According to HSE06, a complex of a calcium-for-hafnium substitution and an interstitial copper atom (Ca(Hf)–Cu(i)) in baddeleyite-type hafnium(IV) oxide (minimum-energy configuration at every charge state) (remark: not checked against measurements) has a ΔE_form at ε_vol = -1.5% (hydrostatic), q = -1, E_F at VBM of 268 meV, a ΔE_form at ε_vol = +1.5% (hydrostatic), q = -1, E_F at VBM of -255 meV, a ΔE_form (-2% biaxial strain, (001) plane, q = -1, E_F at VBM) of 547 meV, a ΔE_form (+2% biaxial strain, (001) plane, q = -1, E_F at VBM) of -526 meV, a change in defect formation energy at -1% strain under uniaxial stress along [100], charge state -1, Fermi level at the VBM of 118 meV and a change in defect formation energy at +1% strain under uniaxial stress along [100], charge state -1, Fermi level at the VBM of -120 meV.